DFT results

GGA-PBEsol gives the manganese tin selenide Mn2SnSe4 [P2/m] (remark: doubtful: it relaxed to a cell whose proportions differ from the given one's by over 8%) a magnetic moment per atom of 0.00 Bohr magnetons per atom.
LDA gives ScSbNi2O6 [R3] (remark: not the ground state) a magnetic moment per atom of 0.40 Bohr magnetons per atom.
GGA-PBEsol predicts that the Co-Pd compound CoPd5 [P-62m] (biaxially strained by +0.75% in the (10-10) plane) has a magnetic moment per atom of 0.65 Bohr magnetons per atom.
r²SCAN predicts that PdFeOTe [P4/nmm] (-0.5% uniaxial strain along [110]) (remark: doubtful: it relaxed to a cell whose proportions differ from the given one's by over 8%) has a magnetic moment per atom of 1.08 Bohr magnetons per atom.